SnInAuPd₂ [P3m1, no. 156] by PBEsol => B0 127 GPa
IrNiGeSi [Pmn21] by PET-OMat-S (machine-learned potential) => B0 164 GPa